Computed values

germanium phosphide, 2D slab, biaxial in-plane strain ε = +0.5%
functional: PBEsol
theoretical bandgap: 1.59 eV